First-principles data

At the rigid-ion Morse (force field) level, BaSrTi$_2$O$_6$ (No. 123) (+0.75% uniaxial strain along [001]) shows a strain energy per atom of 0.308 meV atom⁻¹ and a uniaxial tensile stress (negative in compression) of 1.069 GPa.

At the DFT (PBE) level, LiNiO2 (Fd-3m) shows a cell volume per atom of 8.6 Å3/atom.

According to PET-OMat-S (machine-learned potential), MgCo$_4$S$_6$ (No. 148) has a second-order elastic constant C$_{44}$ of 56.94 GPa, a ν$_H$ of 0.286, a polycrystalline longitudinal elastic wave velocity v$_l$ of 6.316 km s⁻¹, an aggregate shear-wave velocity V$_S$ of 3.457 km s⁻¹ and a θ$_D$ from elastic constants of 474.7 K.

According to DFT (PBEsol), CuHfTiBi3 (Pmm2) (+6.75% shear strain between [001] and [100]) has an avg. NN distance r$_{NN}$ of 2.858 Å, a distance from titanium to the closest atom in its first coordination shell of 2.806 Å and a largest Ti–ligand distance in the first coordination shell of 3.008 Å.